{"formula": "Al₁₀Ni₂NbTaTi₂", "sg": "I4/mmm", "xc": "HSE06 hybrid DFT", "net magnetic moment μ [Bohr magnetons per atom]": 0.35}
{"formula": "Co4Rh", "sg": "I4/m", "case": "at 4 GPa", "xc": "PET-OMat-S (machine-learned potential)", "V/N [Å3/atom]": 10.9}
{"formula": "NiMn₄C₂As", "sg": "P-6m2", "case": "-0.8% biaxial strain in the (11-20) plane", "xc": "r2SCAN meta-GGA", "DOS near EF (about ±0.2 eV) [states/eV per atom]": 0.533, "near-EF spin polarization [%]": -35.29, "max. atomic spin moment ms [μ_B]": 2.868}
{"formula": "HgZn₂Co₃Zr₃", "sg": "Amm2", "case": "Pm order with 50% unlike pairs", "xc": "DFT (PBEsol)", "formation energy [eV/atom]": -0.30}
{"formula": "CoPtIr2Ge2Si6", "sg": "Pm", "case": "-1% biaxial strain in the (001) plane", "xc": "HSE06 hybrid DFT", "V/N [Å3/atom]": 15.0}
{"formula": "Ir₂GaHf", "sg": "Fm-3m", "xc": "r2SCAN meta-GGA", "mass per unit volume [g cm⁻³]": 16.71, "⟨dNN⟩ [Å]": 2.733, "lattice parameter a [Å]": 6.312, "mean bond length between the Ga site and its 8 nearest neighbours [Å]": 2.733}
{"formula": "Mn7CuO8", "sg": "P4/mmm", "case": "on the lattice of Mg7CuO8", "xc": "HISS", "DOS near EF (about ±0.4 eV) [states/eV per atom]": 0.053, "near-EF spin polarization [%]": 48.19, "max. atomic spin moment ms [μ_B]": 4.362}
{"formula": "SiCl₃", "sg": "R-3", "case": "-2.4% biaxial strain in the (0001) plane", "xc": "HSE06+D3", "V/N [Å3/atom]": 30.2}